DFT results

At the PBEsol + Boltzmann transport with electron-phonon scattering level, LiPdH (P4/mmm) (remark: the same calculation in r2SCAN missed its lab check on Hall coefficients for a constant mean free path) shows an ordinary Hall coefficient R_0 at 295 K in a weak field parallel to a (negative for electron-like carriers) of -3.14 ×10⁻¹⁰ m³/C, a low-field ordinary Hall coefficient R_H at 295 K for B ∥ c of 1.38 ×10⁻¹⁰ m³/C, an orientationally averaged weak-field ordinary Hall coefficient at 295 K of -1.63 ×10⁻¹⁰ m³/C and a lattice-scattering-limited Hall mobility at 295 K based on averages over directions of 24 cm²/Vs.
According to RPBE//rev-vdW-DF2, the reaction Al(Me-amd)(CH3)* → Al(Me-amd)* + CH3* on Al-terminated θ-CuAl2(001) (Me-amd: N,N'-dimethylacetamidinate) (remark: the barrier may be too low, as DFT didn't follow the whole path) has an energy barrier for the surface reaction from the adsorbed initial state of 0.77 eV.
At the HISS level, O vacancy near the amorphous SiO₂/amorphous InGaZnO₄ interface (a-InGaZnO₄ side, 4.2 Å from interface 1, local coordination 1 Ga + 2 In, Fermi level at the valence band maximum of a-InGaZnO₄, O₂ molecule reference) (remark: one site in one model; a nearby site is lower; a lower state of another sort isn't counted; a lower structure may be missing; not checked against measurements) shows a ΔH_f (q = +2) of -2.50 eV.
At the CCSD(T)//ωB97X-D3(BJ) level, the fragmentation of gaseous Zr(OH)₄ into Zr(OH)₃ and OH⁻ upon electron capture (remark: not checked against measurements) shows a minimum energy thermochemically required for the reaction at 0 K of 3.64 eV.
According to HSE, V_O in amorphous In-Zn-O (In:Zn = 1:3 at. ratio) (mean over 3 sites with 4 Zn around the O site, Fermi level at the conduction band minimum, against ½O2) (remark: a learned potential made the glass; not checked against measurements; some of its traps are shallow in r2SCAN, and may ionise in a larger cell) has a charged-state formation energy (q = 0) of 3.55 eV.
According to DD-RSH-CAM, I incorporated on the S sublattice (IS) in 2H-tungsten(IV) sulfide (remark: this method missed its lab check) has a highest stable charge state of 1 e.
At the GGA-PBEsol level, the P21/c monoclinic phase of HfO₂ with Mg dopants at 3.12% of cation sites and charge-neutralizing O vacancies at 1.56% of sites (ε_xx = ε_yy = -3% referred to the polar phase's (111) plane, this phase's own lowest-energy orientation, one SQS realization, Hf₃₁MgO₆₃) (remark: not checked against measurements; the monoclinic phase is strongly distorted) shows a calculated electronic band gap (counting any defect levels) of 4.08 eV.
At the binary-encounter-Bethe (BEB) theory on Hartree-Fock orbitals with an ωB97M-V threshold level, gaseous AlMe2F (name: fluorodimethylaluminium) (remark: not checked against measurements) shows a total electron-impact ionization cross section at 100 eV of 9.19 Å², a total electron-impact ionization cross section at 200 eV of 7.39 Å², a total electron-impact ionization cross section at 500 eV of 4.39 Å² and a total electron-impact ionization cross section at 1000 eV of 2.67 Å².
At the scalar-relativistic PBE0 level, the ruthenium–tungsten neutral-atom pair in isolation (lowest-energy state found, with respect to the isolated atoms) (remark: not checked against measurements) shows a pair potential V(r) at r = 0.8 Å of 636.0 eV, a pair potential V(r) at r = 0.9 Å of 371.7 eV and a pair potential V(r) at r = 1 Å of 219.5 eV.
According to RPBE on rev-vdW-DF2 geometries, single Ca atom on freestanding pristine monolayer 1H-NbS₂ (remark: not checked against measurements) has a barrier to cross the sheet from its landing position of 4.84 eV.
At the DLPNO-CCSD(T)/CBS//B3LYP-D4 plus ωB97M-V/SMD solvation level, the cleavage of the Si–O bond of Si(OH)F₂-OH by HF in the presence of H₃O⁺ in water (associative mechanism, 3 additional explicit waters, preformed etchant complex at 1 mol/L) (remark: this method missed its lab check) shows an overall free-energy barrier ΔG‡ (25 °C, largest climb from the reactants or any earlier minimum) of 51.2 kJ/mol and a log10 of the per-bond transition state theory rate in s⁻¹ at 25 °C with 1 M preformed etchant complex of 3.8.
According to ωB97M-V/C-PCM//B3LYP-D4 with no outer waters and a literature proton hydration energy, the aqueous half-reaction [TiCl2(H2O)4]²⁺ + e⁻ ⇌ [TiCl2(H2O)4]⁺ (remark: the same calculation in ωB97M-V/SMD missed its lab check) has a standard potential E° vs. SHE of 1.95 V.